{"formula": "Ru2NbAl", "sg": "Fm-3m", "xc": "r2SCAN", "remark": "not checked against measurements; it has a gap in HSE06, so may be no metal", "PDOS_Al-p(EF)/ΣPDOS(EF) [%]": 11, "Al d-state weight in the summed PDOS at EF [%]": 1, "PDOS_Nb-p(EF)/ΣPDOS(EF) [%]": 1, "Nb d-state weight in the summed PDOS at EF [%]": 45, "PDOS_Ru-p(EF)/ΣPDOS(EF) [%]": 5, "Ru d-state weight in the summed PDOS at EF [%]": 36}
{"formula": "Mo3Ir", "sg": "Pm-3n", "xc": "r2SCAN", "remark": "not checked against measurements; the lattice has imaginary phonons at 295 K in one or more functionals", "Mo s-orbital share of the PDOS at EF [%]": 3, "PDOS_Mo-p(EF)/ΣPDOS(EF) [%]": 2, "Mo d-state weight in the summed PDOS at EF [%]": 70, "Ir d-state weight in the summed PDOS at EF [%]": 25}
{"formula": "LiPt", "sg": "P-6m2", "xc": "r2SCAN", "remark": "not checked against measurements", "Li s-orbital share of the PDOS at EF [%]": 20, "PDOS_Li-p(EF)/ΣPDOS(EF) [%]": 2, "Pt s-orbital share of the PDOS at EF [%]": 7, "PDOS_Pt-p(EF)/ΣPDOS(EF) [%]": 5, "Pt d-state weight in the summed PDOS at EF [%]": 66}
{"formula": "L12 Ni3Si", "xc": "r2SCAN", "remark": "not checked against measurements", "PDOS_Si-p(EF)/ΣPDOS(EF) [%]": 3, "PDOS_Ni-p(EF)/ΣPDOS(EF) [%]": 1, "Ni d-state weight in the summed PDOS at EF [%]": 96}
{"formula": "NaTl-type LiZn", "sg": "Fd-3m", "xc": "r2SCAN", "remark": "not checked against measurements", "Li s-orbital share of the PDOS at EF [%]": 23, "PDOS_Li-p(EF)/ΣPDOS(EF) [%]": 18, "Zn s-orbital share of the PDOS at EF [%]": 14, "PDOS_Zn-p(EF)/ΣPDOS(EF) [%]": 44, "Zn d-state weight in the summed PDOS at EF [%]": 1}
{"formula": "CaPd5", "sg": "P6/mmm, No. 191", "xc": "r2SCAN", "remark": "not checked against measurements", "Ca s-orbital share of the PDOS at EF [%]": 1, "Ca d-state weight in the summed PDOS at EF [%]": 1, "Pd s-orbital share of the PDOS at EF [%]": 9, "PDOS_Pd-p(EF)/ΣPDOS(EF) [%]": 2, "Pd d-state weight in the summed PDOS at EF [%]": 87}
{"formula": "tetragonal SnP", "xc": "r2SCAN", "remark": "not checked against measurements", "Sn s-orbital share of the PDOS at EF [%]": 24, "PDOS_Sn-p(EF)/ΣPDOS(EF) [%]": 33, "Sn d-state weight in the summed PDOS at EF [%]": 1, "P s-orbital share of the PDOS at EF [%]": 6, "PDOS_P-p(EF)/ΣPDOS(EF) [%]": 34, "P d-state weight in the summed PDOS at EF [%]": 2}
{"formula": "Mo", "sg": "Im-3m", "xc": "r2SCAN", "remark": "not checked against measurements", "Mo s-orbital share of the PDOS at EF [%]": 6, "PDOS_Mo-p(EF)/ΣPDOS(EF) [%]": 7, "Mo d-state weight in the summed PDOS at EF [%]": 87}
{"formula": "L12 VRh3", "xc": "r2SCAN", "remark": "not checked against measurements", "V s-orbital share of the PDOS at EF [%]": 2, "PDOS_V-p(EF)/ΣPDOS(EF) [%]": 1, "V d-state weight in the summed PDOS at EF [%]": 26, "Rh s-orbital share of the PDOS at EF [%]": 3, "PDOS_Rh-p(EF)/ΣPDOS(EF) [%]": 3, "Rh d-state weight in the summed PDOS at EF [%]": 65}
{"formula": "YRh5", "sg": "P6/mmm, No. 191", "xc": "r2SCAN", "remark": "not checked against measurements; the lattice has imaginary phonons at 295 K in one or more functionals", "Y d-state weight in the summed PDOS at EF [%]": 5, "Rh s-orbital share of the PDOS at EF [%]": 5, "PDOS_Rh-p(EF)/ΣPDOS(EF) [%]": 2, "Rh d-state weight in the summed PDOS at EF [%]": 88}
{"formula": "Li2MgIn", "sg": "Fm-3m, No. 225", "xc": "r2SCAN", "remark": "not checked against measurements", "Li s-orbital share of the PDOS at EF [%]": 4, "PDOS_Li-p(EF)/ΣPDOS(EF) [%]": 8, "Mg s-orbital share of the PDOS at EF [%]": 8, "PDOS_Mg-p(EF)/ΣPDOS(EF) [%]": 6, "In s-orbital share of the PDOS at EF [%]": 4, "PDOS_In-p(EF)/ΣPDOS(EF) [%]": 70}
{"formula": "L12 Mg3In", "xc": "r2SCAN", "remark": "not checked against measurements", "Mg s-orbital share of the PDOS at EF [%]": 29, "PDOS_Mg-p(EF)/ΣPDOS(EF) [%]": 20, "Mg d-state weight in the summed PDOS at EF [%]": 1, "In s-orbital share of the PDOS at EF [%]": 4, "PDOS_In-p(EF)/ΣPDOS(EF) [%]": 44}